When a (10$\bar{1}$2)-oriented surface of trigonal NiCu$_2$Be$_3$ [#164] is calculated with learned potential, on a structure that it relaxed and DFT didn't, the adsorption energy of H by a learned potential, on a structure that it relaxed and DFT didn't is -0.57 eV, the adsorption energy of CH3 by a learned potential, on a structure that it relaxed and DFT didn't is 0.39 eV and the adsorption energy of H less that of CH3 by a learned potential, on a structure that it relaxed and DFT didn't is -0.96 eV.
We ran learned potential, on a structure that it relaxed and DFT didn't on a (103)-oriented surface of tetragonal NiCu$_2$Zn$_3$ [#123] and found that its adsorption energy of H by a learned potential, on a structure that it relaxed and DFT didn't is -0.46 eV, its adsorption energy of CH3 by a learned potential, on a structure that it relaxed and DFT didn't is 0.77 eV and its adsorption energy of H less that of CH3 by a learned potential, on a structure that it relaxed and DFT didn't is -1.23 eV.
When a (001)-oriented surface of tetragonal LaCoSi [#129] is calculated with learned potential, on a structure that it relaxed and DFT didn't, the adsorption energy of H by a learned potential, on a structure that it relaxed and DFT didn't is -0.13 eV, the adsorption energy of N by a learned potential, on a structure that it relaxed and DFT didn't is -1.10 eV and the adsorption energy of H less that of N by a learned potential, on a structure that it relaxed and DFT didn't is 0.97 eV.